Calculated properties

* SnHf₃O₈ (space group Immm, orthorhombic): DFT (LDA) ⟨ε_∞⟩ 4.614, directionally averaged long-wavelength refractive index 2.148
* Ti₃GeN₄O₂ (space group P1, triclinic): r2SCAN+D3(BJ) ⟨ε_∞⟩ 5.078, directionally averaged long-wavelength refractive index 2.253
* double perovskite WCdBa₂O₆: DFT (LDA) ⟨ε_∞⟩ 4.877, directionally averaged long-wavelength refractive index 2.208, refractive index difference n_e − n_o 0.000
* BiPO₄ (space group Cmcm, orthorhombic): AM05 ⟨ε_∞⟩ 4.200, directionally averaged long-wavelength refractive index 2.049
* LaAuSe2 (space group C2/m): DFT (PBEsol) (remark: doubtful) ⟨ε_∞⟩ 8.948, directionally averaged long-wavelength refractive index 2.991
* GaNaGeS₄ (space group I-4, tetragonal): DFT (r2SCAN) ⟨ε_∞⟩ 4.506, directionally averaged long-wavelength refractive index 2.123, refractive index difference n_e − n_o -0.020
* MgBa₃O₄ (space group R-3c, rhombohedral): r2SCAN+D4 ⟨ε_∞⟩ 3.861, directionally averaged long-wavelength refractive index 1.965, refractive index difference n_e − n_o 0.059
* Ag₂Na₄Rb₂SO₃ (space group Pm, monoclinic): r2SCAN+D3(BJ) ⟨ε_∞⟩ 3.430, directionally averaged long-wavelength refractive index 1.852
* CsGeTeS2 (space group P1): DFT (r2SCAN) ⟨ε_∞⟩ 4.982, directionally averaged long-wavelength refractive index 2.232
* PdCsI₃ (space group C2/m, monoclinic): DFT (PBEsol) (remark: doubtful) ⟨ε_∞⟩ 5.278, directionally averaged long-wavelength refractive index 2.297
* RbSbTe₂ (space group R3m, rhombohedral): DFT (PBEsol) (remark: doubtful) ⟨ε_∞⟩ 13.23, lattice thermal conductivity (κ_xx + κ_yy + κ_zz)/3 at 300 K 1.385 W m-1 K-1, phonon thermal conductivity perpendicular to the c-axis at 300 K 1.551 W m-1 K-1, lattice thermal conductivity in the c direction at 300 K 1.054 W m-1 K-1, average κ_L at 300 K (isotopically pure) 1.392 W m-1 K-1, directionally averaged long-wavelength refractive index 3.638
* In5ScN6 (space group P31m): DFT (PBEsol) (remark: doubtful) ⟨ε_∞⟩ 7.935, lattice thermal conductivity (κ_xx + κ_yy + κ_zz)/3 at 300 K 48.76 W m-1 K-1, phonon thermal conductivity perpendicular to the c-axis at 300 K 45.23 W m-1 K-1, lattice thermal conductivity in the c direction at 300 K 55.79 W m-1 K-1, average κ_L at 300 K (isotopically pure) 49.02 W m-1 K-1, directionally averaged long-wavelength refractive index 2.817